First-principles data

Q: What does DD-PBE0 + transition-state theory with r²SCAN prefactors give for amorphous indium gallium oxide (In:Ga = 2:1 in atomic ratio) with interstitial hydrogen (realization no. 2 of the 180-atom cell) (remark: a learned potential made the glass; the activation energy is too high, to judge by measurements)?
A: The log10 D (cm²/s) at 100 °C, q = +1 is -16.9, the log10 D (cm²/s) at 200 °C, q = +1 is -13.6, the log10 D (cm²/s) at 300 °C, q = +1 is -11.5 and the log10 D (cm²/s) at 400 °C, q = +1 is -10.1.

Q: What does harmonic transition-state theory on rev-vdW-DF2 give for the reaction SiF* + H* → HF* + Si* on Si-terminated TaSi2(10-12) (remark: this method missed its lab check on barriers)?
A: The lg(kf/s⁻¹) at 200 °C, site-normalised, unit coverages is -9.3, the lg(kf/s⁻¹) at 300 °C, site-normalised, unit coverages is -5.4, the lg(kf/s⁻¹) at 400 °C, site-normalised, unit coverages is -2.6 and the lg(k_rev/s⁻¹) at 300 °C, site-normalised, unit coverages is 7.1.

Q: What does r²SCAN+rVV10 give for the etch step (*CH2)SiF2(CH3) + HCl(g) → *CH3 + SiClF2(CH3)(g) (HCl breaking the last Si-C back bond) on α-cristobalite SiO2(101) slab terminated by 4.9 single Si–OH groups per nm² of surface (supercell cross-section 1.63 nm²)?
A: The product C-H bond length (new bond) is 1.09 Å.

Q: What does rev-vdW-DF2 give for I overlayer of adatoms on Si-terminated Mo3Si(110) (cell cross-section 1.35 nm^2) (remark: not checked against measurements)?
A: The mean energy of formation per adsorbate from I2(g) at 0.7 per nm² is -1.44 eV, the mean energy of formation per adsorbate from I2(g) at 1.5 per nm² is -1.46 eV, the mean energy of formation per adsorbate from I2(g) at 4.4 per nm² is -1.50 eV, the mean energy of formation per adsorbate from I2(g) at 5.2 per nm² is -1.51 eV, the mean energy of formation per adsorbate from I2(g) at 5.9 per nm² is -1.52 eV and the mean energy of formation per adsorbate from I2(g) at 6.7 per nm² is -1.37 eV.

Q: What does r²SCAN-D4//ωB97X-D3(BJ) give for the gas-phase dissociative ionization e⁻ + Ta(iPr)Cl4 → Ta(iPr)Cl3⁺ (rearranged) + Cl + 2 e⁻ (remark: not checked against measurements)?
A: The 0 K thermochemical limit for the reaction is 10.39 eV.

Task: estimate the r²SCAN on r²SCAN+rVV10 geometries result for a surface Mo atom (bonded to H and 10 Mo; level with the adsorbate-free surface's top heavy atom; one of 2 alike) beside reacted HexSH (split into C6H13S (on Mo) and H (on Mo)) on bare Mo(110) (coverage 0.89 per nm²) (remark: other products may be lower).
Answer: ground-state partial charge on Mo from Bader analysis 0.08 e and Mo Bader charge (core-hole state, incl. hole charge) -0.36 e

Task: estimate the PBE0-D3(BJ)//ωB97X-D3(BJ) result for the abstraction AlH(CH3)2(g) + CH3(g) → Al(CH3)2(g) + CH4(g) (remark: the same calculation in ωB97M-V missed its lab check on activation energies).
Answer: H(TS) − H(separated reactants) at 298 K on the doublet (S = 1/2) surface -9.9 kJ mol⁻¹

Task: estimate the LAK on r²SCAN geometries result for an O atom (neighbours Zn at 1.88 Å (which has 4 O), Zn at 1.92 Å (4 O), In at 2.11 Å (6 O); 3.79 Å from the defect) at an O vacancy holding one H (charge -1; as H on metal; the missing O was bonded to 2 In and 2 Zn; nearest metals Zn at 1.9 Å, In at 2.1 Å, In at 2.1 Å, Zn at 2.5 Å and In at 3.2 Å) in amorphous In-Ga-Zn oxide (In:Ga:Zn = 5:1:6) (remark: such values missed their lab check; a learned potential made the glass; it may ionize in a larger cell; metals trap two of the electrons, and in HSE06 such forms are almost never as stable as charge +1).
Answer: ¹⁷O quadrupole coupling constant (C_Q) 3.68 MHz and ηQ 0.19

Task: estimate the optB88-vdW//r²SCAN+rVV10 result for Mo(CO)6 adsorbed on a full inhibitor layer of bis(dimethylamino)dimethylsilane (bound by SiMe2(NMe2)2 + H* → SiC4H12N* + C2H7N; 1.8 per nm²) on OH-terminated amorphous Al2O3 (7.2 OH nm⁻²) (simulation cell cross-section 1.11 nm²) (remark: not checked against measurements; one patch of a glass that a learned potential made; the slab has a lower form).
Answer: non-dissociative adsorption energy (negative if bound) -0.71 eV

Q: What does ωB97M-V//ωB97X-D3(BJ) give for the gas-phase dissociation AsH2(NEt2)⁻ → AsH2 + NEt2⁻ (remark: not checked against measurements; the ion is at best metastable)?
A: The E_diss at 0 K is 0.89 eV.

Q: What does RPBE + transition-state theory with r²SCAN vibrations give for an isolated Si adatom on C54-type TiSi2(111) with Si termination (ideal cut, with a the shortest axis and c the longest) (remark: the same calculation in r2SCAN missed its lab check on pure metals' adatoms; another, rearranged cut of this plane is lower; the path runs obliquely to this direction)?
A: The decimal logarithm of the defect diffusivity in cm²/s for surface migration across [-110] at 300 °C is -7.2, the log10 of the surface diffusion coefficient for mass transport times layer thickness, δD_s in cm³/s, at 100 °C across [-110] for the stoichiometric crystal is -21.7, the log10 of the surface diffusion coefficient for mass transport times layer thickness, δD_s in cm³/s, at 300 °C across [-110] for the stoichiometric crystal is -17.5 and the log10 of the surface diffusion coefficient for mass transport times layer thickness, δD_s in cm³/s, at 400 °C across [-110] for the stoichiometric crystal is -16.4.

Q: What does r²SCAN+rVV10 give for the reaction MoOF4 → MoOF3* + F* at a full inhibitor layer of acetic acid (bound by AcOH → C2H3O2* + ½ H2; 5.6 per nm²) on bare TiN(100) (1.78 nm² cell) (remark: not checked against measurements; other bonds change too; the inhibitors move aside, over an unknown barrier)?
A: The energy of the adsorbed products relative to the separated reactants is -1.33 eV.

Q: What does B2GP-PLYP-D3(BJ)//ωB97X-D3(BJ) give for the gas-phase EI fragmentation pathway Mo(SiH3)F5 + e⁻ → Mo(SiH3)F4 + F⁺ + 2e⁻ (remark: not checked against measurements)?
A: The 0 K thermochemical limit for the reaction is 20.87 eV.

Q: What does ωB97M-V//ωB97X-D3(BJ) give for the gas-phase dissociative electron attachment e⁻ + ZrCp(NMe2)2 → ZrCp(NMe2)⁻ + NMe2 (remark: not checked against measurements; a ground state's spin is unsure)?
A: The 0 K thermochemical limit for the reaction is 3.66 eV.

Task: estimate the DD-RSH-CAM result for a H-on-F substitution in rhombohedral YOF (remark: the carriers may be the host's own; a charge may not be stable).
Answer: lowest stable charge state -2 e

Q: What does PW6B95-D3(BJ)//ωB97X-D3(BJ) give for the gas-phase protolysis Rh(C2H4)2Cp + HCl → Rh(C2H4)2Cl + CpH (remark: the same calculation in ωB97M-V missed its lab check on activation energies; a lower saddle may exist)?
A: The enthalpic barrier at 298 K from infinitely separated reactants along the singlet reaction path is 93.6 kJ mol⁻¹.